Calculated properties

1. Pt2GeO6 in C2/m: r²SCAN+rVV10 electron effective mass 0.97 m₀
2. KBa4Sb3O12 in Im-3m: r²SCAN electron density-of-states effective mass 0.42 m₀, conduction-band effective DOS at 300 K 6.8e+18 per cm³, ΔE to next CB 2.43 eV, hole mass 2.4 m₀, density-of-states mass md* for holes 7.6 m₀, 300 K effective density of valence-band states NV 5.3e+20 per cm³
3. Rh6ZnP4 in P-6m2: r²SCAN elastic stiffness constant C11 328 GPa, elastic stiffness constant C12 174 GPa, elastic stiffness constant C13 183 GPa, elastic stiffness constant C33 263 GPa, elastic stiffness constant C44 67.7 GPa
4. Cu3Al in Pmmn: r²SCAN Cu 3d contribution to N(EF) in states per eV per Cu atom 0.10, Al 3p contribution to N(EF) in states per eV per Al atom 0.44
5. Ta2NiS6 in C2/m: r²SCAN+rVV10 absolute value of the nuclear quadrupole coupling constant of tantalum 1091 MHz, highest zero-field quadrupole resonance frequency of the Ta nuclei 227 MHz
6. Na2YScS4 in P2/m: r²SCAN energy offset between the first and second valence bands 0.00 eV
7. Mg3InSn4 in P4/mmm: r²SCAN optical absorption per unit volume of a small spherical particle in water between 400 and 700 nm 7.0 μm²/μm³, optical absorption per unit volume of a small spherical particle in water between 700 and 1350 nm 1.8 μm²/μm³
8. YPd2Au4 in I4/mmm: r²SCAN Y 4d contribution to N(EF) in states per eV per Y atom 0.93, Pd 4d contribution to N(EF) in states per eV per Pd atom 0.34, Au 5d contribution to N(EF) in states per eV per Au atom 0.076